Q: What does r2SCAN+SOC give for the (010) surface of Pt2B (space group Pnnm) (5.6 Å film)?
A: The E_vac − E_F is 5.09 eV.

Q: What does DFT-PBEsol give for In₃NAsSb (space group Imm2, no. 44) (remark: doubtful: it relaxed to a cell whose proportions differ from the given one's by over 8%)?
A: The DOS within ~0.4 eV of E_F is 0.247 states/eV per atom.

Task: estimate the DFT-PBEsol result for V_N⁰ (site 7 of 8) in AlGa₆InN₈ (space group P3m1, no. 156) (48-site supercell) (remark: doubtful).
Answer: total spin magnetic moment of the cell 0.325 μB and highest spin magnetic moment among all atomic sites 0.014 μB

Task: estimate the r2SCAN+rVV10 result for La_Mg⁰ (next to 4 Ca and 4 La) in LaMg₄Ca₃ (space group P4/mmm, no. 123) (32-site supercell).
Answer: DOS within ~0.4 eV of E_F 0.865 states/eV per atom